{"compound": "gaseous ZrF4(PH3)⁻", "system": "doublet, anion of: tetrafluoro(phosphine)zirconium", "method": "ωB97X-D3(BJ)", "integrated Hirshfeld spin density on the phosphine ligand": 0.42}
{"compound": "gaseous Fe(CO)3(PH3)⁺", "system": "doublet, cation of: tricarbonyl(phosphine)iron", "method": "ωB97X-D3(BJ)", "remark": "a ground state's spin is unsure", "integrated Hirshfeld spin density on the phosphine ligand": -0.01}